DFT results

## film of cubic Ni$_{3}$Ge (110) on trigonal CaZn$_{2}$P$_{2}$ (0001)
r2SCAN+rVV10 results
remark: this method failed a lab check: work of separation
W$_{sep}$: 3.09 J/m²

## P4/mmm NbRu(110) on R-3m Al4C3(0001)
r2SCAN+rVV10 with HSE06 band edges results
remark: this method failed a lab check: a barrier's change between two metals on one substrate
n-type barrier height: 0.51 eV
p-type barrier height: 1.64 eV